- Ba3ZnTiWO9 [P3m1]: r²SCANh volume per atom 13.3 Å³/atom
- La2B4O9 [P-1]: r²SCAN+rVV10 volume per atom 10.2 Å³/atom